Computed values

Q: What does rev-vdW-DF2 give for the surface reaction W(CH₃)₂* + H* ⟶ W(CH₃)* + CH₄* on the W(110) slab?
A: The W-C distance in the transition state (breaking bond) is 3.11 Å, the C-H distance in the transition state (forming bond) is 1.50 Å, the magnitude of the transition state's imaginary frequency (rigid slab) is 1013 cm-1, the net Bader charge on the adsorbate in the transition state is -0.38 e and the zero-point correction to the forward barrier is 0.00 eV.